## Al₂O₃ film on the GaN(0001) substrate, Ga vacancy (charge +3; 3.4 Å into the GaN from the interface at the Ga face (0001) of GaN; nearest its centre are N at 0.6 Å, N at 1.7 Å and N at 1.7 Å) in a stack
PBEsol on HSE06 geometries results
remark: atoms' shifts narrowly missed their lab check; one small model of the interface; the glass has partly ordered; includes a wider rearrangement of the stack; atoms move off their sites
initial-state N 1s binding-energy shift caused by the defect (one atom 3.4 Å from the defect's centre): 0.44 eV
initial-state Ga 2p binding-energy shift caused by the defect (one atom 3.4 Å from the defect's centre): 0.88 eV

## Si(100)-(2×1) with one OH and one H coadsorbed on each dimer in a non-alternating arrangement along the row, C atom (in a molecule with no bond to the surface; bonded to H, C and N; C-C 1.37 Å, C-N 1.38 Å) of intact adsorbed imidazole, adsorption density 0.85 nm⁻²
PBEsol ΔSCF on r2SCAN+rVV10 geometries results
remark: not checked against measurements; the surface is metastable, as it has a lower form
core-level C 1s binding-energy shift (relative to C bonded to H, C and N in gaseous imidazole, 1.37 and 1.37 Å from its heavy neighbours): -0.20 eV

## wurtzite AlN, Sc at the Al position paired with B at the Al position, lowest-energy structure taken separately for each charge
r²SCAN results
remark: not checked against measurements
relaxation volume (charge +1, Fermi level at the valence band top): 2.7 Å³
relaxation volume (charge +1, Fermi level at the conduction band bottom): 9.4 Å³
slope of the formation energy with tensile biaxial strain in the (001) plane (charge +1, Fermi level at the valence band top): -12 meV/%
slope of the formation energy with tensile strain under uniaxial stress along [100] (charge +1, Fermi level at the valence band top, minimum over orientations): -39 meV/%
slope of the formation energy with tensile strain under uniaxial stress along [100] (charge +1, Fermi level at the valence band top, maximum over orientations): 65 meV/%

## amorphous In-Ga oxide (In:Ga = 1:2), In atom (bonded to 5 O; 3.03 Å from the defect) at an O vacancy with one H 4.3 Å away (charge +1; as H on metal; the missing O was bonded to 1 In and 2 Ga; the metals nearest to the vacant site are Ga at 1.9 Å, In at 2.0 Å, Ga at 2.3 Å, In at 2.9 Å and Ga at 3.5 Å)
HSE06 on r2SCAN geometries results
remark: such values missed their lab check, which had only other elements; a learned potential made the glass
quadrupole coupling C_Q of ¹¹⁵In: 320 MHz

## gaseous Cu(NH3), name: amminecopper
ωB97M-V//ωB97X-D3(BJ) results
Cu 4s share of the extra electron's orbital in the fragmented anion: 98 %
root-mean-square radius of the extra electron's orbital in the fragmented anion: 2.2 Å

## monoclinic (P21/c) ZrO2 with La on 12.5% of the cation sites and Mo on 6.25% of the cation sites, stress-free, one quasi-random Zr26La4Mo2O64 cell
GGA-PBEsol results
remark: not checked against measurements; the monoclinic phase is strongly distorted
mean optical permittivity: 5.43

## extra Au atom in fluorosilicate glass (SiOF) with 7% F, E_F = E_CBM − E_g/2
HSE06 on r2SCAN geometries results
remark: not checked against measurements; the glass is a bond-switching model
most stable charge state: 1 e

## Ru(cymene)(chd) adsorbed on Ru(10-15) precovered with 5.9 NH per nm², 1.69 nm² cell, chd: 1,3-cyclohexadiene, cymene: p-cymene
optB88-vdW//rev-vdW-DF2 results
remark: the same calculation in rev-vdW-DF2 missed its lab check on clean surfaces; the layer rearranges into a higher form than its reference, and a lower one may exist; an adsorbate's ring lies on the surface, and has nearly left its metal; an adsorbed state may be short-lived; the search may have missed a lower arrangement of the layer
adsorption energy (negative if bound): -2.30 eV
change in adsorption energy from the clean surface (positive if weaker): 3.20 eV

## h-BN (space group P6₃/mmc), Si at the B position paired with Al at the B position, at the experimental lattice parameters, charge state -1
r²SCAN results
remark: such values missed their lab check
initial-state N 1s binding-energy shift from the perfect crystal (one atom 3.2 Å from the defect's centre, the higher in value of 2 sorts there): -1.35 eV
initial-state N 1s binding-energy shift from the perfect crystal (one atom 3.8 Å from the defect's centre): -1.41 eV
initial-state N 1s binding-energy shift from the perfect crystal (one atom 4.0 Å from the defect's centre): -1.51 eV

## reaction Sc(Me-amd)3* → Sc(Me-amd)2* + Me-amd* on Sc/Si-terminated ScSi(010) (axes c < a < b), Me-amd: N,N'-dimethylacetamidinate
optB88-vdW//rev-vdW-DF2 results
remark: this method puts whole depositions too far uphill
reaction energy (each species adsorbed separately): -0.76 eV

## rutile (TiO₂), Rh at the Ti position, charge 0, spin 1/2, about C2h symmetry, nucleus: O with 1 Rh at 1.95 Å and 2 Ti at 1.98 to 1.99 Å, 1.95 Å from the atom with the most spin, mean of 2 alike
PBEsol on HSE06 geometries results
isotropic ¹⁷O hyperfine coupling a: -2.14 MHz
axial ¹⁷O hyperfine coupling b (A∥ = a + 2b): -15.0 MHz
quadrupole coupling eQVzz/h of ¹⁷O: -4.01 MHz
net spin on the atom (in its Voronoi cell): 0.098 electrons

## reaction in which H₂O₂ oxidizes the Si-Si bond of the silicon model cluster Si(OH)₃-SiH₂OH in water, stepwise oxidation mechanism, 3 additional explicit waters, etchant concentration 1 mol/L
B3LYP-D4/C-PCM results
remark: this method missed its lab check
Gibbs energy rise at 25 °C (between the two points that set ωB97M-V's barrier): 80.4 kJ/mol

## m-HfO₂, O vacancy paired with Si at the Hf position, O site in a shell of 3 Hf, mean radius 2.08 Å, charge states -2 and -3 with net moments of 0 μB and 1 μB respectively, the -2 state being metastable
r2SCAN + one-dimensional multiphonon theory with HSE06 coupling results
remark: it has rearranged away from the named sites; one charge is never the lowest (negative U); such values missed their lab check badly, and real capture can be far faster
direct multiphonon capture cross-section at 300 K (electron capture at charge -2): 6e-22 cm²

## amorphous oxide of In and Zn in the atomic ratio 5:1, O atom (neighbours In at 2.07 Å (which has 5 O), In at 2.10 Å (5 O), In at 2.12 Å (6 O), Zn at 2.19 Å (4 O)), quenched sample no. 4, free of defects, convolved with a 1 eV broadening function, energies calibrated on the observed peak of ZnO
r2SCAN with a full core hole results
remark: not checked against measurements; a learned potential made the glass
peak cross-section of the O K-edge absorption (1st of 2 peaks): 1.10 Mb
peak cross-section of the O K-edge absorption (2nd of 2 peaks): 0.58 Mb

## α-cristobalite SiO₂(101) surface with 4.9 single silanol groups per nm², band of the symmetric C-H stretch of CH3 bonded to C (2 modes per cell) at the reacting site after the step O-HfCl3* + iPrOH → O-HfCl2(OiPr)* + HCl (earlier: HfCl4 binds at O-H and loses Cl as HCl), cell covering 1.6 square nanometres
GGA-PBEsol results
remark: another conformer than in r2SCAN+rVV10; the product may have lower forms
mean length of the stretching bonds: 1.103 Å

## gaseous Pd(OH)(dmap)⁺, doublet, cation of: (1-dimethylamino-2-propoxo)(hydroxo)palladium
ωB97X-D3(BJ) results
remark: the ion is at best metastable
zero-point energy: 5.150 eV